When interstitial S in Re2RhPt8 in #12 is calculated with r2SCAN meta-GGA, the binding energy for single-S insertion is -2.29 eV, the lattice volume expansion due to a single sulfur interstitial is 19.7 Å³ and the M_tot(host cell + one S atom) − M_tot(host cell) is 0.00 μB.
When interstitial S in Ta4N5 in I4/m is calculated with r2SCAN meta-GGA, the binding energy for single-S insertion is -3.94 eV, the lattice volume expansion due to a single sulfur interstitial is 9.2 Å³ and the M_tot(host cell + one S atom) − M_tot(host cell) is 0.00 μB.
When interstitial S in α-PbO2 in #60 is calculated with r2SCAN meta-GGA (remark: for that concentration alone, with the framework broken), the binding energy for single-S insertion is 1.53 eV.
We ran r2SCAN meta-GGA on interstitial S in Ni3Cu in I4/mmm and found that its binding energy for single-S insertion is -1.69 eV, its lattice volume expansion due to a single sulfur interstitial is 18.7 Å³ and its M_tot(host cell + one S atom) − M_tot(host cell) is -1.67 μB.
We ran r2SCAN meta-GGA on interstitial S in HfTaN2 in #57 (remark: with one N atom pushed out of its site, with the framework broken) and found that its binding energy for single-S insertion is -6.23 eV.
When interstitial S in NdPdP in #194 is calculated with r2SCAN meta-GGA (remark: with the framework broken), the binding energy for single-S insertion is 0.18 eV.
When interstitial S in Ba4(CN2)N2 in #62 is calculated with r2SCAN meta-GGA (remark: with one N atom pushed out of its site), the binding energy for single-S insertion is 1.98 eV and the lattice volume expansion due to a single sulfur interstitial is 54.4 Å³.
We ran r2SCAN+rVV10 on interstitial S in Cd2ZnSe2S in Cmc21 and found that its binding energy for single-S insertion is -1.33 eV, its lattice volume expansion due to a single sulfur interstitial is 21.7 Å³ and its M_tot(host cell + one S atom) − M_tot(host cell) is 0.00 μB.
We ran r2SCAN meta-GGA on interstitial S in orthorhombic W2C and found that its binding energy for single-S insertion is -4.17 eV, its lattice volume expansion due to a single sulfur interstitial is 13.7 Å³ and its M_tot(host cell + one S atom) − M_tot(host cell) is 0.00 μB.
We ran r2SCAN meta-GGA on interstitial S in Ca2Pt6Ge in #12 and found that its binding energy for single-S insertion is -0.45 eV, its lattice volume expansion due to a single sulfur interstitial is 21.4 Å³ and its M_tot(host cell + one S atom) − M_tot(host cell) is 0.00 μB.
We ran r2SCAN meta-GGA on interstitial S in Hf3AlC2 MAX phase in P63/mmc and found that its binding energy for single-S insertion is 0.98 eV, its lattice volume expansion due to a single sulfur interstitial is 2.4 Å³ and its M_tot(host cell + one S atom) − M_tot(host cell) is 0.00 μB.
When interstitial S in Hf3MoC4 in #166 is calculated with r2SCAN meta-GGA (remark: with one C atom pushed out of its site, with the framework broken), the binding energy for single-S insertion is -1.75 eV.